When Ge3Ga3Sb3SeS2 (#157) (under uniaxial strain of +2% in the [11-20] direction) is calculated with r2SCAN+D3(BJ), the E_strain is 2.618 meV atom⁻¹ and the uniaxial stress (tension positive) is 1.587 GPa.
We ran DFT-PBEsol on Bi2MgO6 (#136) (under uniaxial strain of +3% in the [001] direction) and found that its E_strain is 6.938 meV atom⁻¹ and its uniaxial stress (tension positive) is 5.691 GPa.